First-principles data

Q: What does HSE06 give for the V_Al⁰ defect in AlTiN2 (I-42d) (32-atom cell)?
A: The density of electronic states g(E) within roughly 0.4 eV on either side of the Fermi level is 0.311 states/eV per atom.